MoO2(TeO3) (space group P21/c)
functional: r²SCAN+rVV10 shifted to the HSE06 gap
direct absorption onset at α = 1 μm⁻¹: 4.04 eV
calculated excess of the optical onset over the energy gap: 0.13 eV
direct absorption onset at α = 10 μm⁻¹: 4.26 eV
linear absorption coefficient (direct transitions, 589 nm): 0.00 per μm
ideal solar cell efficiency for a 0.5 μm thick absorber with direct absorption only: 0.0 %